Calculated properties

crystal	symmetry	system	method	remark	result
monoclinic Ga3AlNa4P4H4	Cm	-	DFT (r2SCAN)	-	average nearest-neighbor distance for aluminum atoms 1.661 Å; average nearest-neighbor distance for gallium atoms 1.638 Å
monoclinic Mo5Nb	C2/m	(010) slab, 6.7 Å thin film	HSE03	doubtful: it includes the strain energy of another functional's geometry	γ_surf 3.2 J/m2
monoclinic CoY3Te	P2_1/m	-	DFT (r2SCAN)	doubtful: it includes the strain energy of another functional's geometry	ΔH_f -0.7 eV atom⁻¹
Ta3Mo5	I4/mmm	-	EAM (force field)	-	B_0 238 GPa
orthorhombic MoY3C3	Cmcm	neutral vacant Mo site, 28-atom supercell, elemental reference states	hybrid DFT (HSE06)	doubtful: it includes the strain energy of another functional's geometry	formation energy 5.6 eV
Zr2Ta3Ge4	P21/c	(010) surface, 3.5 Å film	HSEsol	-	workfunction 4.2 eV
thortveitite-type Sc2Ge2O7	C2/m	substitutional Re impurity at the Ge site, 1 in every 6 substituted	rev-vdW-DF2	doubtful: it includes the strain energy of another functional's geometry	ΔE_sub 3.4 eV
BaPtTeO6	P312	-	hybrid DFT (HSE06)	-	theoretical lowest direct bandgap 4.045 eV